First-principles data

β-Si3N4(0001) with 6.0 NH2 and 6.0 NH per nm², etch step (*N)SiF3 + PF5(g) → *N(PF4) + SiF4(g) (PF5 breaking the last Si-N back bond; once the site has reacted with 2 HF; the site also has a dative bond), 1.50 nm² cell | rev-vdW-DF2//r²SCAN+rVV10 (remark: not checked against measurements; other bonds change too; the by-product is still bonded; the reference surface relaxed to a lower form) | E(adsorbed products) − E(separated reactants): 0.04 eV | product desorption energy: -0.14 eV
zircon-type HfO₄Si, F at the O position (FO), charge +1, Cs symmetry, local vibrational mode: the only one, mainly a stretch of Si-F, in a phonon gap | DFT-r2SCAN (remark: may lie within the host's longitudinal optical band) | proportion of the vibrational mode's kinetic energy localised on the fluorine of the defect: 0.40 | kinetic energy distribution (KED) fraction for one silicon atom 1.68 Å from the defect's fluorine: 0.29 | angle of the mode eigenvector to the crystallographic c axis at the defect's fluorine atom: 61 °
nitrogen-on-oxygen substitutional defect in amorphous indium-gallium-zinc oxide (In:Ga:Zn molar ratio of 5:1:6), at an O site originally bonded to Ga at 1.83 Å, Zn at 1.90 Å, In at 2.20 Å | HSE06 (relaxed in HSE06) (remark: a learned potential made the glass; not checked against measurements, and a related check on crystals missed; the RPA puts such levels lower in energy; one site in one model) | charge-state transition level (1+/1-) under the CBM: 0.03 eV
low quartz (O₂Si), Ag at the Si position (AgSi), in its lowest form at each charge | DFT-HSE06 (remark: not checked against measurements) | relaxation volume in charge state -2 with the Fermi level at the valence band maximum: 22.9 Å³ | relaxation volume for q = -2, E_F at the CBM: -10.8 Å³
hydroxylated monoclinic ZrO₂(1̄11) with 4.5 bridging OH nm⁻², reaction [C2H5O]* + MoO2Cl2 → Cl* + [C2H5O]MoO2Cl at a full inhibitor layer of ethanol (bound by EtOH + OH* → C2H5O* + H2O; 4.5 per nm²), less one molecule per cell,, 1.33 nm² cell | r²SCAN+rVV10 (remark: not checked against measurements) | overall reaction energy, separated reactants to separated products: -0.29 eV
amorphous multicomponent oxide with In, Ga and Zn cations in a mole ratio of 3:1:1, In atom (bonded to 4 O; to 5 O without the defect; 2.16 Å from the defect) at an O vacancy (charge 0; the missing O was bonded to 2 In and 2 Zn; nearest metals In at 1.7 Å, Zn at 2.1 Å, In at 2.2 Å, Zn at 2.6 Å and Ga at 3.2 Å) | HSE06 on r²SCAN geometries (remark: such values missed their lab check, which had only other elements; a learned potential made the glass) | indium-115 quadrupolar coupling C_Q: 336 MHz
originally adsorbate-free amorphous InGaZnO₄ following oxygen-to-bromine exchange (6.0 O removed per nm², 2 Br added per O removed), 1.16 nm² cell | rev-vdW-DF2//r²SCAN+rVV10 (remark: a rebuilt layer, which a real surface needn't reach; one patch of a glass that a learned potential made) | ΔE_vac vs. the unmodified surface (referenced to the potential deep in the slab): 0.51 eV
gaseous TeH(CF3), name: hydrido(trifluoromethyl)tellurium | ωB97X-D3(BJ) | ZPE: 0.562 eV | harmonic frequency of the softest vibrational mode: 139 cm⁻¹ | maximum harmonic wavenumber ν̃_max: 2218 cm⁻¹
P substituting for Si at the (114)[1-10] symmetric tilt grain boundary in C11b WSi2, one solute atom per 0.82 nm² | DFT-PBEsol (remark: not checked against measurements) | E_seg at the most stable segregation site, relative to a substitutional site in bulk WSi₂ (negative if bound): -0.57 eV
Cu2O (space group Pn-3m), vacancy of Cu next to a vacancy of Cu, in its lowest form at each charge | DD-r²SCAN (remark: the supercell may bias an open shell's anisotropy; not checked against measurements) | minimum dE_f/dε over defect orientations for biaxial tensile strain in the (001) plane, charge state 0: 29 meV/% | upper bound over defect orientations of the formation energy change per unit tensile biaxial strain in the (001) plane, defect charge 0: 50 meV/% | dE_f/dε for uniaxial stress ∥ [110] (ε > 0 in tension, q = 0, min. over orientations): 1 meV/% | maximum ∂E_form/∂ε over orientations, uniaxial tension along [110] with lateral relaxation, charge state 0: 28 meV/%
gas-phase reaction AlMe2Cl(NH3) → AlMe2Cl + NH3 | PBE0-D3(BJ) | d(Al-N) to the leaving ligand in the reactant: 2.049 angstrom | cumulative Wiberg-Mayer bond order of the leaving ligand to the remaining fragment: 0.40 | relaxed force constant of the bond that breaks: 112 N/m | net Bader charge on the leaving group in the reactant: 0.03 e | non-ZPE-corrected dissociation energy to fragments in their unrelaxed geometries: 146 kJ/mol
t-phase HfO₂ (space group P42/nmc) with 6.25 cation% Sc and 3.12 cation% W, stress-free, one quasi-random Hf29Sc2WO64 cell | DFT-PBEsol (remark: not checked against measurements) | calculated energy gap (counting any defect levels): 2.82 eV
added carbon atom in amorphous Ta₃₆Si₁₄N₅₀, mean over cells, without zero-point energy | PBEsol on rescaled r²SCAN geometries (remark: not checked against measurements; the glass itself settled at a site, which makes this unsure; for H in metallic glasses such barriers are mostly above the measured ones; a learned potential made the glass) | diffusion activation energy E_D: 2.79 eV
non-crystalline Si₂N₂O, reaction Si-O + H2O → Si-OH + H-O of one molecule with one Si-O bond, at one 1.64 Å bond picked as typical, with the attacked Si bonded to 1 O and 3 N, and the leaving O to 2 Si at an angle of 114° to the bond | r²SCAN+rVV10 (remark: this method missed its lab check on reaction energies; a learned potential made the glass; other bonds change too; the attacked bond doesn't fully break) | ΔG_r (T = 25 °C, p_i = 1 bar for every gas): 1.80 eV | ΔG_r (T = 400 °C, p_i = 1 bar for every gas): 2.46 eV | ΔG_r (T = 900 °C, p_i = 1 bar for every gas): 3.32 eV
clean W(110), tetrakis(dimethylamido)hafnium adsorbed on a full inhibitor layer of trimethoxy(phenyl)silane (bound by SiPh(OMe)3 → SiC9H13O3* + ½ H2; 1.3 per nm²), less one molecule per cell,, 1.48 nm² cell | transition-state theory on r²SCAN+rVV10 (remark: not checked against measurements; with estimated vibrations) | activation energy for molecular desorption from the Arrhenius equation at 250 °C: 2.93 eV | log10 of the frequency factor for molecular desorption in s⁻¹ at 250 °C: 23.7 | log10 of the rate constant for non-dissociative desorption in s⁻¹ at 150 °C: -11.2 | log10 of the rate constant for non-dissociative desorption in s⁻¹ at 250 °C: -4.5 | log10 of the rate constant for non-dissociative desorption in s⁻¹ at 350 °C: 0.0
gas-phase reaction GeCl3(OH) → GeCl2(OH) + Cl | PBE0-D3(BJ) | d(Ge-Cl) to the leaving ligand in the reactant: 2.121 angstrom | cumulative Wiberg-Mayer bond order of the leaving ligand to the remaining fragment: 0.88 | relaxed force constant of the bond that breaks: 264 N/m | net Bader charge on the leaving group in the reactant: -0.52 e | non-ZPE-corrected dissociation energy to fragments in their unrelaxed geometries: 382 kJ/mol
Ir(111) surface with a 1/4 ML (2×2) oxygen overlayer in fcc hollow sites, surface Ir atom (bonded to 9 Ir, and to F of the adsorbate; 1.2 Å below the adsorbate-free surface's top heavy atom) beside reacted hexafluorobutadiene (split into F (on Ir) and C4F5 (on Ir and O)), coverage 0.98 per nm² | r²SCAN on r²SCAN+rVV10 geometries (remark: other products may be lower) | Q_Bader of Ir (ground state): 0.30 e | Bader charge on Ir in the core-hole state, including the charge of the hole: 0.12 e
the gas-phase reaction MoO2Cl2 + HF → MoO2FCl + HCl | ωB97M(2)//PBE0-D3(BJ) (remark: not checked against measurements) | reaction enthalpy change, ΔH_rxn (298 K): 6.2 kJ/mol
zinc-blende GaSb (space group F4̄3m), H at the Sb position (HSb), charge -2, H relaxed off the site, like an interstitial beside a vacancy | PBEsol (partly with r²SCAN force constants) + T-matrix (remark: not checked against measurements; the defect's scattering is probably a little low; a weak resonance can come from the cell's size; from a small supercell, whose images affect the defect strongly; the host's gap nearly or wholly closes in this functional; rough, as an atom is too loosely held to be harmonic) | resonance frequency for phonon scattering: 0.53 THz
gaseous SbH2(SMe), name: dihydrido(methanethiolato)antimony | ωB97X-D3(BJ) | ZPE: 1.458 eV | harmonic frequency of the softest vibrational mode: 166 cm⁻¹ | maximum harmonic wavenumber ν̃_max: 3164 cm⁻¹
OH-terminated amorphous HfO₂ (6.7 OH nm⁻²), reaction [C2H5S]* + HfCl4 → Cl* + [C2H5S]HfCl3 at a full inhibitor layer of ethanethiol (bound by EtSH + OH* → C2H5S* + H2O; 3.3 per nm²), 1.19 nm² cell, gas at 10 Pa | transition-state theory on r²SCAN+rVV10 (remark: not checked against measurements; from a constrained structure, not a true saddle; in the adsorbed product the ligand only bridges to the surface; one patch of a glass that a learned potential made; the constraint may raise the top; the products lie above the transition state; with estimated vibrations) | log10 of the site-normalised net rate (s⁻¹) at 150 °C, parallel reactions not considered: 1.8 | log10 of the site-normalised net rate (s⁻¹) at 250 °C, parallel reactions not considered: 3.6 | log10 of the site-normalised net rate (s⁻¹) at 350 °C, parallel reactions not considered: 3.1
the reaction cyclo[CH2CH2CH2CH2CH]* → cyclo[CH2CH2CH2CHCH]* + H* on Ru/Si-terminated CsCl-type RuSi(110) | rev-vdW-DF2 (remark: this method missed its lab check) | transition-state energy relative to the adsorbed reactant: 0.57 eV
stepped Si(001)-(2×1) with nonrebonded SB steps, H-terminated except at the reaction site, reaction AsH2C(CH3)3(g) → AsHC(CH3)3* + H* (dissociative adsorption) at two neighbouring atoms of a step's edge (bare Si and bare Si), 4.73 nm² cell | r²SCAN+rVV10 | zero-point energy correction to the activation energy from the adsorbed state: -0.06 eV | ΔE_ZPE of the TS with respect to the separated reactants: -0.03 eV | zero-point vibrational contribution to ΔE_ads in the pre-reaction state: 0.03 eV | ΔE_ZPE of the product state, referenced to the separated reactants: 0.02 eV
Mn in fcc Rh at the Σ = 11 symmetric tilt boundary, GB plane (113), rotation axis [11̄0], most stable site, one solute atom per 0.84 nm² | DFT-r2SCAN | distance between the manganese solute and its closest rhodium neighbor: 2.50 angstrom | Bader partial charge of the Mn impurity atom: 0.89 e | Hirshfeld magnetic moment of the Mn solute: 3.65 Bohr magnetons | Voronoi volume of the Mn solute: 14.0 Å³